Calculated properties

We ran DLPNO-CCSD(T)/CBS//B3LYP-D4 plus ωB97M-V/SMD solvation on the cleavage of the Si–N bond by aqueous F⁻ in the SiF3-N(CH3)2 cluster model of SiCN (3 further explicit waters, etchant at 1 mol/L, associative path) (remark: this method missed its lab check) and found that its Gibbs energy of the reactant complex relative to the separated reactants (25 °C) is 42.0 kJ/mol, its Gibbs energy of the first intermediate relative to the separated reactants (adduct, 25 °C) is -9.5 kJ/mol, its Gibbs energy of the second intermediate relative to the separated reactants (adduct, 25 °C) is 22.4 kJ/mol, its Gibbs energy of the third intermediate relative to the separated reactants (adduct, 25 °C) is -74.9 kJ/mol, its Gibbs energy of the fourth transition state relative to the separated reactants (Si-N breaks, 25 °C) is -38.9 kJ/mol and its Gibbs energy of the product complex relative to the separated reactants (25 °C) is -73.4 kJ/mol.
When a complex of a carbon monovacancy and germanium at the silicon position in 4H-silicon carbide (on the hexagonal site of Si and the quasi-cubic site of C, net spin 0 μB at charge 0 and 1 μB at charge -1, in a metastable form at charge -1) is calculated with HSE06 hybrid DFT, the transition level above valence band (0/-1) is 2.68 eV and the transition level below conduction band (0/-1) is 0.46 eV.